Simulation summary

DFT-PBE predicts that orthorhombic CsTeF7 (Cmcm, #63) has a V/N of 30.0 Å^3/atom.
r²SCAN+rVV10 gives Ba6PtTe8 (Fm-3m) a magnetization M of 0.00 μB/atom.